Simulation summary

compound	symmetry	system	method	result
Pb2CO3Br2	P4/mbm	at 7.5 GPa	r²SCAN	electron band mass 0.52 m₀
ordered GeS₀.₂₅Se₀.₅Te₀.₂₅	Pm	-	rev-vdW-DF2	electron band mass 0.28 m₀
ordered Ba₀.₅Ca₀.₅TiO₃	P4/mmm	ε_[110] = +1%, uniaxial	rVV10	elastic strain energy 0.990 meV atom⁻¹; σ (uniaxial, tension positive) 2.692 GPa
YSc₆N₇	R-3m	-	PET-OMAD-S+D3(BJ) (machine-learned potential)	lowest ω_opt(Γ) (< 0 if imaginary) 96.26 cm-1
M-type TaYO₄	-	-	GGA-PBEsol	ΔE relative to P2/c 5.58 meV atom⁻¹
ordered MgCl₁.₅Br₀.₅	P3m1	-	PET-OMat-S+D3(BJ) (machine-learned potential)	enthalpy of formation -2.05 eV per atom
WZrHfC	P-6m2	-3% [0001] uniaxial strain, lateral dimensions fixed	r²SCAN	average DOS within approximately ±0.2 eV of the Fermi level 0.774 states/eV per atom; elastic strain energy 14.60 meV atom⁻¹; σ (uniaxial, tension positive) -9.790 GPa
WTaS₃Se	P3m1	biaxially strained by +1% in the (0001) plane	DFT-LDA	average DOS within approximately ±0.2 eV of the Fermi level 0.415 states/eV per atom